Within PBEsol, Ti2FeCo [P4/mmm] is found to have a magnetic moment per atom of 0.19 Bohr magnetons per atom.
The (100) surface of SnO2 [P42/nmc] (7.2 Å film) was studied in HSE06, where its calculated Eg^dir equals 1.767 eV. Experiment gives SnO2 (P42/mnm) a band gap of 3.6 eV (n-type).